DFT results

Q: What does harmonic transition-state theory on r2SCAN+rVV10//rev-vdW-DF2 give for HCOOH* → HCOO* + H* on Mo(110) precovered with 10.7 O/nm² (A = 1.12 nm²) (remark: the same calculation in rev-vdW-DF2 missed its lab check on clean surfaces' barriers; the layer has a lower arrangement that the search missed; counts from the reactant's rearranged layer; the top may be too high, as its layer is in a higher form than the reactant's; any barrier to entering the layer is left out)?
A: The log10 of the reactive sticking coefficient at 300 °C, neglecting site blocking by the layer is -1.2.

Q: What does harmonic transition-state theory on RPBE//rev-vdW-DF2 give for the reaction Ru(cymene)(chd)* → Ru(cyclo[CH2CHCHCHCHCH])(cymene)* + H* on Ru(0001) precovered with 3.8 NH per nm² (1.59 nm² cell, chd: 1,3-cyclohexadiene, cymene: p-cymene) (remark: any barrier to entering the layer is left out; may be too fast, as any rise to the separated fragments isn't counted)?
A: The log10 of the reactive sticking coefficient at 300 °C, neglecting site blocking by the layer is -23.3.